Q: What does DFT-PBEsol give for CdHgZn2P2BrCl [Cm, no. 8]?
A: The average volume per atom is 25.1 Å3/atom.

Q: What does DFT (r2SCAN) give for the (10-10) surface of CdMn3Te4 [P-3m1] (11.0 Å film) (remark: not the ground state)?
A: The net magnetization is 1.81 Bohr magnetons per atom.